Simulation summary

1. WNb3 [No. 123]: PW91 (remark: without LO-TO splitting) highest Γ-point phonon frequency 234 cm-1
2. YP [No. 225]: DFT-PBEsol (remark: without LO-TO splitting) highest Γ-point phonon frequency 257 cm-1
3. PdNiSi4 [No. 123]: DFT (r2SCAN) (remark: without LO-TO splitting) highest Γ-point phonon frequency 370 cm-1
4. cubic ReO3 [No. 221], at 10 GPa: DFT-PBE (remark: without LO-TO splitting) highest Γ-point phonon frequency 775 cm-1
5. InTe [Fm-3m], at 3 GPa: DFT-PBEsol (remark: without LO-TO splitting) highest Γ-point phonon frequency 105 cm-1
6. Hf2VN3 [No. 164]: DFT-PBEsol (remark: doubtful; without LO-TO splitting) highest Γ-point phonon frequency 572 cm-1
7. Au2S [No. 224], at 4 GPa: DFT-PBEsol (remark: without LO-TO splitting) highest Γ-point phonon frequency 438 cm-1
8. WVC [I-4m2]: DFT-PBEsol (remark: without LO-TO splitting) highest Γ-point phonon frequency 850 cm-1